r2SCAN+U gives BaCu2O3 (No. 141) a bulk modulus of 106 GPa.
r2SCAN meta-GGA gives Zr2(BO4)(PO4) (I-4) a bulk modulus of 256 GPa.
r2SCAN meta-GGA predicts that MnAl2Si (P63/mmc) has a bulk modulus of 132 GPa.
r2SCAN meta-GGA predicts that LaF3 (No. 164) has a bulk modulus of 65 GPa. In the lab, LaF3 (phase not stated) shows a bulk modulus of 160.5 GPa (high-pressure phase).
r2SCAN+rVV10 predicts that Pb5Ti6SnO18 (No. 99) has a bulk modulus of 83 GPa.
r2SCAN+rVV10 predicts that Mg2CdBi2 (P2/m) has a bulk modulus of 43 GPa.
r2SCAN+rVV10 predicts that Mg2Al2C2S (No. 166) has a bulk modulus of 123 GPa.
r2SCAN+U gives Cr2O3(PO4) (P1) a bulk modulus of 34 GPa.